Computed values

methylated amorphous SiO2 (a model of SiOCH), with 2.8 Si-CH3 and 1.4 OH per nm², reaction C-H* + RuO4 → C-(RuO4·H)* at a full inhibitor layer of pivalic acid (bound by tBuCOOH + OH* → C5H9O2* + H2O; 0.7 per nm²), 1.45 nm² cell by r2SCAN+rVV10 (remark: one patch of a glass that a learned potential made; the slab may have a lower form) => Bader charge on the reacting C atom in the transition state -0.80 e, Bader charge on the reacting H atom in the transition state 0.44 e
bare Ru(0001), reaction C6H15O3Si* + H2 → Si(nPr)(OMe)3 + H* at a full inhibitor layer of trimethoxy(propyl)silane (bound by Si(nPr)(OMe)3 → SiC6H15O3* + ½ H2; 1.9 per nm²), 1.57 nm² cell by r2SCAN+rVV10 (remark: the reference surface relaxed to a lower form) => Bader charge on the reacting C atom in the transition state -0.96 e
pristine Cu(111), reaction Ru(EtCp)2 → C14H17Ru* + H* (by C-H scission; Ru(EtCp)2 = bis(ethylcyclopentadienyl)ruthenium) at a full inhibitor layer of pivalic acid (bound by tBuCOOH → C5H9O2* + ½ H2; 3.4 per nm²), less one molecule per cell,, 1.48 nm² cell by r2SCAN+rVV10 (remark: the inhibitors move aside, over an unknown barrier) => Bader charge on the reacting C atom in the transition state -0.24 e, Bader charge on the reacting H atom in the transition state -0.02 e
H-covered 4H-SiC(000-1) with bilayer steps, apart from the reacting sites, reaction AlCl3(g) → AlCl2* + Cl* (dissociative adsorption; AlCl2 goes to the Si atom and Cl to the C atom) at an atom of a step's edge and a top atom bonded to it (bare Si and bare C), 2.62 nm² cell by r2SCAN+rVV10 => Bader charge on the reacting C atom in the transition state -2.06 e, Bader charge on the reacting Si atom in the transition state 1.68 e, Bader charge on the reacting Al atom in the transition state 2.35 e, Bader charge on the reacting Cl atom in the transition state -0.76 e
clean TiN (100) facet, reaction Ru(EtCp)2 → C14H17Ru* + H* (by C-H scission, on the surface's metal atoms; Ru(EtCp)2 = bis(ethylcyclopentadienyl)ruthenium) at a full inhibitor layer of isopropanol (bound by iPrOH → C3H7O* + ½ H2; 5.0 per nm²), less one molecule per cell,, 1.78 nm² cell by r2SCAN+rVV10 => Bader charge on the reacting C atom in the transition state -0.33 e, Bader charge on the reacting H atom in the transition state -0.23 e
pristine W(110), reaction Mo(PhEt)2 → C16H19Mo* + H* (by C-H scission; Mo(PhEt)2 = bis(ethylbenzene)molybdenum) at a full inhibitor layer of (dimethylamino)trimethylsilane (bound by SiMe3(NMe2) → SiC5H14N* + ½ H2; 2.0 per nm²), less one molecule per cell,, 1.48 nm² cell by r2SCAN+rVV10 => Bader charge on the reacting C atom in the transition state -0.42 e, Bader charge on the reacting H atom in the transition state -0.21 e
pristine Mo(110), reaction C2H3O* + H2O → C2H4O + OH* at a full inhibitor layer of acetic acid (bound by AcOH → C2H3O* + O* + ½ H2; 3.9 per nm²), 1.54 nm² cell by r2SCAN+rVV10 => Bader charge on the reacting C atom in the transition state -0.19 e, Bader charge on the reacting H atom in the transition state 0.44 e
bare Co(0001), reaction Hf(NMe2)4 → C8H23HfN4* + H* (by C-H scission; Hf(NMe2)4 = tetrakis(dimethylamido)hafnium) at a full inhibitor layer of acetic acid (bound by AcOH → C2H3O2* + ½ H2; 6.8 per nm²), less one molecule per cell,, 1.47 nm² cell by r2SCAN+rVV10 (remark: an unconfirmed saddle) => Bader charge on the reacting C atom in the transition state 0.50 e, Bader charge on the reacting H atom in the transition state -0.28 e
bare WC(0001), ending in W, reaction aniline → C6H6N* + H* (by C-H scission), 0.88 nm² cell by r2SCAN+rVV10 => Bader charge on the reacting C atom in the transition state -0.50 e, Bader charge on the reacting H atom in the transition state -0.16 e